Computed values

- In2SeS (space group P63mc): PET-OMat-S+D3(BJ) (machine-learned potential) (remark: without LO-TO splitting) top optical phonon 275 cm-1
- ZrTi₃V₂Si₆ (space group Pm), neutral titanium vacancy defect (Va_Ti) (next to 8 Si, 2 Ti and 2 V), 24-atom cell, μ_i = μ_i(pure element): DFT (PBEsol) defect formation energy 2.1 eV